Computed values

r2SCAN+U predicts that the (011) Cu1 La1 O3 surface (space group #14) has a surface formation energy of 0.78 J/m^2.

r2SCAN+rVV10 predicts that the (100) chalcopyrite BeSiAs2 surface (space group #122) has a surface formation energy of 1.26 J/m^2.

r2SCAN+rVV10 gives the (20-21) As3 Ba2 In2 Pt1 surface (space group #187) a surface formation energy of 0.85 J/m^2.

r2SCAN+rVV10 predicts that the (11-1) Hg1 O8 Sm1 W2 surface (space group #2) has a surface formation energy of 0.63 J/m^2.

DFT (r2SCAN) gives the (121) Co1 Ni4 surface (space group #87) a surface formation energy of 2.16 J/m^2.

DFT (r2SCAN) gives the (100) C3 Cr4 N1 surface (space group #25) (spin polarisation off) a surface formation energy of 3.69 J/m^2.

r2SCAN+rVV10 gives the (010) F1 N1 O2 surface (space group #9) a surface formation energy of 0.11 J/m^2.

DFT (r2SCAN) predicts that the (110) surface of delta-NiIn (space group Pm-3m) (no spin) has a surface formation energy of 1.02 J/m^2.

DFT (r2SCAN) gives the (100) B24 C4 Mg1 Zn1 surface (space group #44) a surface formation energy of 2.51 J/m^2.

DFT (PBEsol) gives the (001) S2 Zr9 surface (space group #14) a surface formation energy of 1.52 J/m^2.

DFT (r2SCAN) predicts that the (10-11) Al3 As1 S6 surface (space group #173) (remark: perhaps lowered by a distortion) has a surface formation energy of 0.50 J/m^2.

DFT (r2SCAN) gives the (102) surface of CuZn2AlSe4 (space group I-42m) a surface formation energy of 0.49 J/m^2.

DFT (r2SCAN) predicts that the (001) Ca3 O4 Y1 surface (space group #139) has a surface formation energy of 0.69 J/m^2.

r2SCAN+rVV10 gives the (010) surface of CaNiCo2O6 (space group C2/m) (no spin) a surface formation energy of 2.04 J/m^2.

r2SCAN+U predicts that the (110) surface of Na5Mn2AlF12 (space group P-1) has a surface formation energy of 0.49 J/m^2.

DFT (r2SCAN) predicts that the (210) O3 Pa1 Tl1 surface (space group #221) has a surface formation energy of 0.94 J/m^2.